Computed values

HfSnS₂(11-20) surface (R-3m), 13.9 Å film
functional: PET-MAD-S 1.6 (machine-learned potential)
γ_surf: 0.72 J m⁻²

KHBr₂(100) surface (I4/mcm), 3.6 Å film
functional: PET-MAD-S 1.6 (machine-learned potential)
γ_surf: 0.16 J m⁻²

Sr₂Ca₂SbBiO(100) surface (I4mm), 9.5 Å film
functional: vdW-DF3-opt2
remark: doubtful: it includes the strain energy of another functional's geometry
γ_surf: 0.96 J m⁻²

Ag8Cu (P-1), (001) surface, 18.3 Å film
functional: DFT (r2SCAN)
γ_surf: 1.08 J m⁻²

Mg₈Bi(100) surface (I4/mmm), 9.7 Å film
functional: SevenNet-0 (machine-learned potential)
γ_surf: 0.52 J m⁻²

In2Te (C2/m), (001) surface, 18.5 Å film
functional: DFT (r2SCAN)
remark: doubtful: it includes the strain energy of another functional's geometry
γ_surf: 0.02 J m⁻²

Ti3GeC (Cmcm), (110) surface, 9.1 Å film
functional: SevenNet-l3i5 (machine-learned potential)
γ_surf: 1.98 J m⁻²

CsTiSeS₂(100) surface (P-1), 21.5 Å film
functional: GAM
remark: doubtful: it includes the strain energy of another functional's geometry
γ_surf: 0.18 J m⁻²

RuPSe(010) surface (P2₁/c), 5.9 Å film
functional: r²SCAN+D3(BJ)-ATM
γ_surf: 1.44 J m⁻²

YNiGe3 (Cmmm), (100) surface, 4.0 Å film
functional: HISS
remark: doubtful: it includes the strain energy of another functional's geometry
γ_surf: 1.32 J m⁻²

HfPdCuIn(110) surface (F-43m), 9.1 Å film
functional: DFT (r2SCAN)
γ_surf: 1.61 J m⁻²

NbRu₅(100) surface (Cmmm), 3.8 Å film
functional: DFT (PBEsol)
γ_surf: 3.15 J m⁻²

Ti₃MoRu₂(101) surface (P4/mmm), 11.6 Å film
functional: DFT-LDA
remark: doubtful: it includes the strain energy of another functional's geometry
γ_surf: 3.06 J m⁻²

Zn₂HfO₄(010) surface (Pbam), 9.6 Å film
functional: DFT (r2SCAN)
γ_surf: 0.54 J m⁻²

HfTaNiSi2 (C2/m), (010) surface, 7.6 Å film
functional: SOGGA
remark: doubtful: it includes the strain energy of another functional's geometry
γ_surf: 2.78 J m⁻²

AgZn4 (Immm), (001) surface, 20.4 Å film
functional: OFR2
remark: doubtful: it includes the strain energy of another functional's geometry
γ_surf: 1.27 J m⁻²

Mg3RuRh2Sn3 (P-62m), (10-10) surface, 13.0 Å film
functional: r²SCAN+D3(BJ)-ATM
γ_surf: 1.51 J m⁻²

Au₆CuAl₂(010) surface (Fmmm), 11.2 Å film
functional: hybrid DFT (HSE06)
remark: doubtful: it includes the strain energy of another functional's geometry
γ_surf: 0.74 J m⁻²

Zr₂TaC₂N(11-20) surface (P3m1), 6.5 Å film
functional: r²SCAN+SOC
γ_surf: 3.08 J m⁻²

Ti₂Mo₅(0001) surface (R-3m), 6.4 Å film
functional: hybrid DFT (HSE06)
remark: doubtful: it includes the strain energy of another functional's geometry
γ_surf: 3.73 J m⁻²

Ga₃AlN₂As₂(010) surface (Cm), 7.1 Å film
functional: r²SCAN+SOC
remark: doubtful: it includes the strain energy of another functional's geometry
γ_surf: 0.09 J m⁻²

Ca₃Ga₂Ge₄(010) surface (C2/m), 6.1 Å film
functional: DFT (r2SCAN)
γ_surf: 0.88 J m⁻²

Ti₃VAl₂N₂(11-20) surface (P3m1), 7.3 Å film
functional: hybrid DFT (HSE06)
remark: doubtful: it includes the strain energy of another functional's geometry
γ_surf: 2.35 J m⁻²

InAlPSb(11-20) surface (P3m1), 6.4 Å film
functional: LAK
remark: doubtful: it includes the strain energy of another functional's geometry
γ_surf: 0.61 J m⁻²